Calculated properties

Calculations on LiIBr2 [P63/mmc] with PBEsol yield a volume per atom of 30.3 A^3/atom.
Calculations on kesterite CdCu2GeSe4 with SOGGA yield a volume per atom of 22.5 A^3/atom.